[r2SCAN+rVV10] uncovered (0001) face of ruthenium, band of the antisymmetric deformation of CH3 bonded to O (2 modes per cell) at the reacting site before the step OMe* → O* + CH3* (earlier: OMe is adsorbed alone), 1.0 nm² cell (remark: not checked against measurements): out-of-plane IR intensity per cell = 0.0 km/mol
[r2SCAN+rVV10] α-cristobalite SiO2(101) slab bearing 4.9 single silanols (≡Si-OH) per square nanometer of surface, band of the C-H stretch of CH bonded to two C and Ru (5 modes per cell) at the reacting site before the step O-Ru(C5H5)* + H2O + H2O → O-Ru(OH)* + CpH + H2O (earlier: RuCp2 binds at O-H and loses Cp as CpH), 1.6 nm² cell (remark: such values missed their lab check in r2SCAN+rVV10): intensity-weighted harmonic frequency ΣI_iω_i/ΣI_i = 3210 cm^-1, anharmonicity-corrected wavenumber (Morse model) = 3084 cm^-1, harmonic wavenumber after deuteration (H → D) = 2379 cm^-1